{"compound": "freestanding ZrO₂ membrane with (101) faces and 5 cation layers, derived from the tetragonal P42/nmc polymorph", "system": "indexed on a 3.6 × 3.6 × 5.2 Å cell, at +1.5% biaxial strain, bare", "method": "r²SCAN+rVV10", "remark": "not checked against measurements; it may have no barrier to the lower form; only metastable", "surface energy (mean of both faces, relative to the equally strained crystal) [J/m2]": 1.5, "energy relative to the bulk monoclinic (P21/c) phase without strain [meV per cation]": 520.8, "energy above the lowest structure found for this film [meV per cation]": 4, "magnitude of the difference between its faces' vacuum levels [eV]": 0.01}
{"compound": "free-standing Hf₀.₅Zr₀.₅O₂ slab (parent phase: polar orthorhombic Pca21, orientation: (001), cation layers: 2)", "system": "polar axis c, Hf and Zr in alternate planes, with 1 × (F⁻ added on the positive face and O replaced by F on the negative face) per 26 Å² cell", "method": "r²SCAN+rVV10", "remark": "not checked against measurements; it may have no barrier to the lower form; only metastable", "surface energy (mean of both faces, relative to the crystal and free HF and H2O at 0 K) [J/m2]": 1.1, "energy relative to the bulk monoclinic (P21/c) phase and free HF and H2O at 0 K [meV per cation]": 976.0, "energy above the lowest structure found for this film [meV per cation]": 59, "vacuum level at the polarization's positive face minus that at its negative face [eV]": 0.03}
{"compound": "m-HfO₂ (111) slab in vacuum (P21/c, 5 cation layers)", "system": "2×1 cell, bare", "method": "LDA on r²SCAN+rVV10 geometries", "remark": "not checked against measurements", "surface energy (mean of both faces) [J/m2]": 1.6, "energy relative to the bulk monoclinic (P21/c) phase [meV per cation]": 498.7, "magnitude of the difference between its faces' vacuum levels [eV]": 0.00}